Computed values

Compound; Space group; System; Functional; one-dimensional root mean square displacement of tin atoms at 298 K (PBEsol) [Å]
Ta6BeSn2; P-62m; element: Sn; PBEsol, harmonic; 0.065
ThSn2; Cmcm; element: Sn; PBEsol, harmonic; 0.090